## intermetallic ScCd3Ag4 (space group Im-3m, No. 229)
PBE results
length of lattice vector a: 6.800 angstrom
ρ_calc: 8.594 g/cm³
mean NN distance: 2.945 angstrom

## scandium indium nitride (Sc2InN3) (space group P-3m1, No. 164), (0001) in-plane biaxial strain of +1.2%
PBE results
length of lattice vector a: 3.286 angstrom
cell length c: 7.802 angstrom
ρ_calc: 5.618 g/cm³
mean NN distance: 2.281 angstrom
shortest bond length from N to its first coordination sphere: 2.262 angstrom
largest N–ligand distance in the first coordination shell: 2.344 angstrom

## SiGe5N8 (space group Cc, No. 9), (001) in-plane biaxial strain of -0.8%
PBEsol results
length of lattice vector a: 8.097 angstrom
cell parameter along the b axis: 13.95 angstrom
cell length c: 5.930 angstrom
ρ_calc: 4.990 g/cm³
mean NN distance: 1.794 angstrom
shortest bond length from Si to its first coordination sphere: 1.729 angstrom

## Ni2GeSi (space group Pmm2, No. 25), [001] axis strained uniaxially by +0.8%
PBEsol results
length of lattice vector a: 3.179 angstrom
cell parameter along the b axis: 3.179 angstrom
cell length c: 4.792 angstrom
ρ_calc: 7.479 g/cm³
mean NN distance: 2.360 angstrom
shortest bond length from Ni to its first coordination sphere: 2.327 angstrom

## lithium copper vanadium oxide (LiCuV2O4) (space group Imma, No. 74)
PBE+U results
length of lattice vector a: 6.094 angstrom
cell parameter along the b axis: 8.498 angstrom
cell length c: 6.065 angstrom

## cubic perovskite strontium cobaltite (space group Pm-3m, No. 221), (111) in-plane biaxial strain of -2%
PBEsol results
length of lattice vector a: 3.751 angstrom
ρ_calc: 6.128 g/cm³
mean NN distance: 2.025 angstrom
shortest bond length from Co to its first coordination sphere: 1.875 angstrom
largest Co–ligand distance in the first coordination shell: 1.875 angstrom
εzz (z normal to the (111) plane): 1.412 %
measured: SrCoO3 (cubic perovskite, Pm-3m): a = 3.836 Å (polycrystal, high-pressure synthesis); unstrained SrCoO3 (perovskite, Pm-3m): density 5.605 g/cm³ (from unit-cell volume)

## intermetallic HoPr3FeAl (space group F-43m, No. 216)
PBE results
length of lattice vector a: 13.64 angstrom

## GeHg2SnO5 (space group P3m1), at 1.5 GPa
r2SCAN+D3(BJ) results
length of lattice vector a: 3.046 angstrom
cell length c: 15.71 angstrom
ρ_calc: 8.847 g/cm³
mean NN distance: 2.144 angstrom
shortest bond length from O to its first coordination sphere: 1.971 angstrom
largest O–ligand distance in the first coordination shell: 2.410 angstrom

## Cs5Cl4I (space group P4/mmm)
PBE results
length of lattice vector a: 10.21 angstrom
cell length c: 4.407 angstrom
ρ_calc: 3.372 g/cm³
mean NN distance: 3.566 angstrom

## SiCO4 (space group Cmmm), at 20 GPa
LDA results
length of lattice vector a: 5.609 angstrom
cell parameter along the b axis: 5.529 angstrom
ρ_calc: 4.527 g/cm³
shortest bond length from O to its first coordination sphere: 1.601 angstrom
ΔV/V0: -9.209 %

## barium strontium ruthenium oxide (BaSr2Ru3O9) (space group P4/mmm, No. 123)
PBEsol results
length of lattice vector a: 3.941 angstrom
cell length c: 11.79 angstrom
ρ_calc: 6.891 g/cm³
mean NN distance: 2.119 angstrom

## lanthanum oxide (La2O3) (space group P6/mmm, No. 191)
PBEsol results
length of lattice vector a: 6.299 angstrom
cell length c: 3.251 angstrom
ρ_calc: 4.843 g/cm³
mean NN distance: 2.439 angstrom
shortest bond length from O to its first coordination sphere: 2.439 angstrom
largest O–ligand distance in the first coordination shell: 2.439 angstrom
measured: La2O3 (P-3m1): density 6.51 g/cm³ (approximate)